Simulation summary

RPBE//r2SCAN+rVV10 gives the reaction O-H* + ZrCp(NMe2)3 → O-Zr(C5H5)(NMe2)2* + HNMe2 (first ligand exchange) on hydroxylated anatase TiO2(001), with 4.7 terminal OH per nm² (1.28 nm² cell) (remark: not checked against measurements; a more strongly bound state lies off this path; an electron probably moves on adsorption; charge probably enters the slab's conduction band, so it's sensitive to the k-mesh and method; the surface has already gained unpaired spins) an adsorption energy before reaction (negative if bound) of 1.17 eV.

LAK on r2SCAN geometries gives an O atom (bonded to 1 In and 3 Zn; 3.79 Å from the defect) at an O vacancy (charge 0; the missing O was bonded to 4 Zn; nearest metals Zn at 1.6 Å, Zn at 1.8 Å, Zn at 1.9 Å, Zn at 2.1 Å and Zn at 3.5 Å) in a-In-Zn-O (cation ratio In:Zn = 1:3) (remark: such values missed their lab check; a learned potential made the glass; the sign means little, as η is near 1) a quadrupole coupling C_Q of ¹⁷O of -2.49 MHz.

RPBE//rev-vdW-DF2 predicts that W(C2H5)F* dissociation into WF* and C2H5* on W(110) has an activation barrier from the adsorbed reactant of 0.80 eV.

r2SCAN+rVV10 gives a short-circuited TiN(111)/HfO2(001)/TiN(111) capacitor with a polar Pca2_1 film and Ti-terminated electrodes (8 cation planes thick, rock-salt TiN strained to fit the film, abrupt single-domain model, polarization counted from cubic fluorite, with 1 O added for each outermost cation at its top interface, polarized toward the top interface, planes counted from the interface that the polarization points away from) (remark: not checked against measurements) a density of states at the Fermi level in cation plane 7 of 0.0091 per eV per cation and a density of states at the Fermi level in cation plane 8 of 0.067 per eV per cation.

DFT (r2SCAN) predicts that zinc-blende SiC (3C, F-43m) with 6.25% Zn substitution on the C sublattice (3.0×10²¹ dopants/cm³) (neutral dopants on a regular lattice, r2SCAN cell of the dopant-free crystal) (remark: not checked against measurements) has a mean linear lattice strain if the cell were freed of 1.520 %, a linear lattice strain per dopant density of 5.03 Å³ and a theoretical change in the band gap from the dopants' lattice strain alone of 0.030 eV.

r2SCAN+rVV10 gives the ligand transfer F* + TiCl4 → Cl* + TiFCl3, which hands Cl to a top Ga atom (originally bonded to 3 F and 2 O; already with 2 Cl in place of as many F) on fluorinated β-Ga2O3(010) with 11.6 F/nm² (1.37 nm² surface cell) (remark: not checked against measurements; the surface is metastable, as it has a lower form) an energy of the most strongly bound state found (relative to the separated reactants) of -1.92 eV.

PBEsol ΔSCF on r2SCAN+rVV10 geometries gives a C atom (in C4H12NSi; bonded to 2 H, N and C; C-N 1.48 Å, C-C 1.52 Å) of the adsorbed product of the step O-H* + SiH2(NEt2)2 → O-SiH2(NEt2)* + HNEt2 on hydroxylated monoclinic (-111) HfO2 with surface densities of 2.3 × 10¹⁴ cm⁻² terminal OH, 2.3 × 10¹⁴ cm⁻² bridging OH and 2.3 × 10¹⁴ cm⁻² H2O (adsorption density 0.76 nm⁻²) (remark: its lab check passed, but had no case like this; the product may have lower forms) a core-level C 1s binding energy (from the vacuum level of the adsorbate-free surface, calibrated to one measured line) of 290.71 eV.

HISS predicts that H interstitial close to the Si(111)/Si3N4 interface (d = 4.1 Å into Si from interface 2, 2-fold Si coordination for q = +1, 1-fold for q = -1) (remark: one site in one model; its depth differs with its charge; the same calculation in HSE06 missed its lab check) has a transition level above valence band of Si (0/-1) of 1.27 eV.

DFT (r2SCAN) predicts that a Zn atom (bonded to 4 O at 1.91 to 2.03 Å) in a-Ga-Zn-O (cation ratio Ga:Zn = 5:1) (quenched sample no. 5, free of defects) (remark: such values missed their lab check; a learned potential made the glass) has a quadrupole coupling C_Q of ⁶⁷Zn of -18.7 MHz and a field-gradient asymmetry η of 0.88.

r2SCAN on HSE06 geometries gives N on O's site next to Sc on Zr's site in monoclinic ZrO2 (space group P21/c) (charge +1, spin 1/2, on the O site with 3 Zr at a mean 2.09 Å, about C1 symmetry, nucleus: O with 3 Zr at 2.06 to 2.13 Å, 2.75 Å from the atom with the most spin) a quadrupole coupling eQVzz/h of ¹⁷O of -0.74 MHz and a net spin on the atom (in its Voronoi cell) of 0.028 electrons.

optB88-vdW//rev-vdW-DF2 predicts that atomic I adsorbed on Al-terminated θ-CuAl2(001) precovered with 6.2 C2H5 per nm² (surface cell area 1.46 nm²) (remark: the same calculation in rev-vdW-DF2 missed its lab check on clean surfaces; the surface itself rearranges; the layer has a lower arrangement that the search missed) has an adsorption energy (negative if bound) of -2.05 eV and a change in adsorption energy from the clean surface (positive if weaker) of 0.78 eV.

ωB97X-D3(BJ) gives the gas-phase insertion SiCl(CH3)3 + SiHCl → CH3SiHClSiCl(CH3)CH3 a reaction entropy at 298 K and 1 bar of -152.7 J/(mol K) and a zero-point contribution to the reaction enthalpy of 10.1 kJ/mol.

PBEsol + Kubo-Greenwood predicts that randomly placed Si atoms on Al sites in NiAl (space group Pm-3m) (11.8 per 100 lattice sites, or 24% of the Al sites, atoms at rest, averaged over directions) has a residual resistivity of 7.6 μΩ cm and a residual resistivity per defect concentration of 0.64 μΩ cm per % of sites.

r2SCAN on HSE06 geometries predicts that the scandium-gallium pair (Sc_Si–Ga_Si) in 4H-silicon carbide (space group #186) (4H polytype, charge -1, spin 1/2, on the hexagonal site of Si and the quasi-cubic site of Si, about Cs symmetry, nucleus: C with 2 Si at 1.82 to 1.83 Å, 1 Ga at 2.00 Å and 1 Sc at 2.12 Å, with the most spin) (remark: in a test radical the isotropic part was over 25% off the all-electron value) has an isotropic ¹³C hyperfine coupling a of 89.6 MHz and an axial ¹³C hyperfine coupling b (A∥ = a + 2b) of 52.0 MHz.

DD-PBE0 on HSE06 geometries predicts that the germanium-carbon pair (Ge_Al–C_O) in alpha-alumina (charge +1, spin 1, about C1 symmetry, nucleus: Al with 5 O at 1.82 to 2.04 Å and 1 C at 2.11 Å, 2.11 Å from the atom with the most spin) has a quadrupole coupling eQVzz/h of ²⁷Al of -4.05 MHz and a net spin on the atom (in its Voronoi cell) of 0.039 electrons.

dielectric-dependent r2SCAN hybrid on r2SCAN geometries predicts that In on B's site at the B core of the 30° Shockley partial in boron phosphide (space group #216) (Burgers vector 1/6⟨112⟩, line along ⟨110⟩, glide plane (111), core structure: glide set, with its core atoms paired along the line, one defect per 12.8 Å of line) (remark: the same calculation in r2SCAN missed its lab check in Si) has a binding energy to the dislocation (positive if they attract, charge 0) of 1.28 eV.

DFT (r2SCAN) gives 1L-TiOBr2 in the NbOI2-type phase (in a form with the cell's two metals shifted opposite ways, on its own relaxed lattice) (remark: not checked against measurements) an energy relative to the polar form of 2.24 meV per 8-atom cell.

r2SCAN ΔSCF on r2SCAN+rVV10 geometries predicts that a surface Si atom (bonded to H and 3 N; 0.2 Å below the adsorbate-free surface's top heavy atom) beside reacted SiH2(NHtBu)2 (split into C8H19N2Si (on N and Si), H (on Si) and 2 × H (on N)) on pristine (0001) facet of β-phase Si3N4 (adsorption density 0.67 nm⁻²) (remark: its lab check passed, but had no case like this; the surface is metastable, as it has a lower form; other products may be lower) has a core-level Si 2p3/2 binding energy (from the vacuum level of the adsorbate-free surface, calibrated to one measured line) of 106.80 eV, a core-level Si 2p3/2 binding-energy shift (relative to the substrate's own line) of -0.01 eV, an initial-state part of the Si 2p3/2 shift (relative to the substrate's own line) of -0.14 eV and a final-state (screening) part of the Si 2p3/2 shift (relative to the substrate's own line) of 0.13 eV.

optB86b-vdW gives a bilayer of boron phosphide on WSSe (Se-W-S from the bottom) sliding from AbA Bc to AbA Ca stacking (site order bottom to top, uppercase = anion, coherently strained layers) (remark: not checked against measurements) a lattice constant of 3.221 Å.

RPBE on r2SCAN geometries predicts that platinum substituting for rhodium (Pt_Rh) in rhodium silicide (space group #62) (remark: not checked against measurements) has a solution energy (against bulk Pt and bulk Rh) of 0.17 eV.

DFT-PBEsol gives an antimony interstitial (Sb_i) in cubic boron nitride (in the energetically most favorable arrangement on its migration route) (remark: depends on the cell's size; a rival form or path lies close; not checked against measurements) a relaxation volume (charge +3, Fermi level at the valence band top) of 24.4 Å³ and a relaxation volume (charge +3, Fermi level at the conduction band bottom) of 25.7 Å³.

DFT (r2SCAN) predicts that an O atom (bonded to 1 In and 2 Ga; 3.92 Å from the defect) at an O vacancy (charge 0; the missing O was bonded to 3 Ga; nearest metals Ga at 1.9 Å, Ga at 2.2 Å, Ga at 2.4 Å, Ga at 2.6 Å and Ga at 3.9 Å) in a-In-Ga-O (cation ratio In:Ga = 1:5) (remark: not checked against measurements; a learned potential made the glass; with the core hole its sign may differ) has an initial-state O 1s binding-energy shift (relative to its element's mean in the defect-free film) of -0.26 eV and an initial-state O 1s binding-energy shift (relative to the same atom without the defect) of 0.31 eV.

binary-encounter-Bethe (BEB) theory on G0W0 levels//ωB97X-D3(BJ) gives gaseous WBr3 (name: tungsten tribromide) (remark: not checked against measurements) a peak total electron-impact ionization cross section of 18.4 Å² and an electron energy at the peak of the ionization cross section of 61 eV.

HISS gives a near-interface O vacancy at SiO2 on fully relaxed Si0.25Ge0.75(001) (interface 1, depth 0.0 Å into a-SiO2, 2 silicon neighbors) (remark: one site in one model; the same calculation in HSE06 missed its lab check) an effective correlation energy U (charge -1) of -2.23 eV.

r2SCAN+rVV10 predicts that a free-standing (100) film of 6 cation layers cut from polar orthorhombic (Pca21) Hf0.5Zr0.5O2 (polar axis c, Hf and Zr in alternate planes, 1×2 cell, bare, doped with 2 Lu for Hf and 1 O vacancy per 51 Å² cell, dopants in the middle layers) (remark: not checked against measurements; includes a rearrangement of a face; its sign can depend on which middle layer the dopants took) has a change on doping in the vacuum-level step (face with the higher vacuum level before doping minus face with the lower vacuum level before doping) of -0.38 eV.

ωB97M-V/SMD//B3LYP-D4 predicts that water-induced Si–F bond scission in the Si(SiH3)3–F cluster model of post-halogen-etch Si in aqueous media (cluster-continuum, 1 added explicit waters, pure H2O, direct pathway without adduct intermediate) (remark: this method missed its lab check) has a Gibbs energy barrier at 25 °C (largest rise from the reactants or any minimum reached first) of 98.9 kJ/mol and a log10 of the Eyring rate per bond in s⁻¹ (25 °C, in pure water) of -4.5.

HSE06 on r2SCAN geometries predicts that an O atom (bonded to 1 Ga and 2 Zn; 3.02 Å from the defect) at interstitial H (charge -1; as a hydroxyl; nearest metals Zn at 2.3 Å, Zn at 2.4 Å, Zn at 2.6 Å, Zn at 2.7 Å and Ga at 3.0 Å) in amorphous Ga-Zn oxide (Ga:Zn = 1:2) (remark: such values missed their lab check; a learned potential made the glass; metals trap two of the electrons, and in HSE06 such forms are almost never as stable as charge +1; includes a lasting rearrangement of the glass; the sign means little, as η is near 1) has a quadrupole coupling C_Q of ¹⁷O of 4.76 MHz.

r2SCAN+rVV10 predicts that h-BN-like ZnS with 8.33% Mg substitution on the cation sublattice, layers constrained to be planar (zero pressure, one Zn44Mg4S48 SQS) has a mean Bader charge of Zn of 1.00 e, a mean Bader charge of Mg of 1.69 e and a mean Bader charge of S of -1.06 e.

r2SCAN+rVV10 gives Pd_6/ZrN(100) (clean surface) (putative global minimum, unreacted with the surface) (remark: this method missed its lab check; the program warned about an electronic state) an energy to detach one atom as an isolated adatom of 0.43 eV.

DFT (r2SCAN) predicts that a hydroxyl's H at interstitial H (charge -1; with two electrons trapped on metals) in amorphous In-Ga-Zn-O (In:Ga:Zn = 10:1:1) (remark: such values missed their lab check, which had only other elements; a learned potential made the glass; most sites may ionize in a larger cell; some sites aren't minima in HSE06; most sites include a lasting rearrangement of the glass; most sites are probably less stable than at charge +1) has a size of the quadrupole coupling C_Q of ²H (mean over the 8 sites where its O is bonded to 2 In and 1 Zn) of 0.248 MHz and a size of the quadrupole coupling C_Q of ²H (mean over the 10 sites where its O is bonded to 3 In) of 0.251 MHz.

r2SCAN+rVV10 gives the band of the O-H stretch of OH bonded to Hf and La (one mode per cell) at the reacting site after the step O-H* + O-HfCl3* → (O)2HfCl2* + HCl (earlier: HfCl4 binds at O-H and loses Cl as HCl) on hydroxylated hexagonal La2O3(0001) at a coverage of 10.0 OH per nm² (cell area 1.2 nm²) (remark: not checked against measurements; one of several forms of this termination; the product may have lower forms) an infrared intensity (per cell, field normal to the surface) of 12 km/mol.

DFT (r2SCAN) gives an added Nb atom in a-Si3N4 (q = 0, average of the lowest-energy sites of the cells) (remark: a learned potential made the glass; the guest binds to a flaw of the glass in some cells) a Bader charge of Nb of 1.48 e and a net spin moment of 2 μB.